Computed values

formula	functional	TS Ni···H distance (bond cleavage) [Å]	abs(ν_imag) at the TS, rigid slab [cm-1]	net QTAIM charge on the adsorbate in the transition state [e]	zero-point energy correction to the forward activation energy [eV]
elementary step NiHCl* + * → NiCl* + H* on Ni2Al3(10-11) with Al termination	rev-vdW-DF2	2.91	256	-2.92	-0.06